DFT results

Pb3Te2Br2 (C2/m) by DFT (r2SCAN) => compression modulus 15 GPa
Mn2Co4AlSn (R-3m), in the Mn2Co4AlGe lattice by DFT (r2SCAN) => compression modulus 259 GPa
Ti2Ta3V3 (Immm) by SevenNet-0 (machine-learned potential) => compression modulus 183 GPa
GdPtAl4Ge2 (R-3m) by SevenNet-l3i5 (machine-learned potential) => compression modulus 91 GPa
CoNi3Cu4 (Cmm2) by DFT-PBEsol => compression modulus 197 GPa
1T-TiS2 (P-3m1) by rev-vdW-DF2 => compression modulus 42 GPa; vs experimental value: bulk modulus = 45.9 GPa
Ba3Ni (Cmmm) by MACE-MPA-0 (machine-learned potential) => compression modulus 13 GPa
C5H5F3GaN (P21/c) by PET-MAD-S 1.6+D3(BJ) (machine-learned potential) => compression modulus 14 GPa
LaIr2Zn2 (I4/mmm) by N12 => compression modulus 127 GPa
Fe2PtPd4Ni5 (Pm) by EAM (force field) => compression modulus 161 GPa
TiCr3C2N2 (C2/m) by PET-OMat-S (machine-learned potential) => compression modulus 259 GPa
ZnZrPd2 (P63/mmc) by DFT (r2SCAN) => compression modulus 153 GPa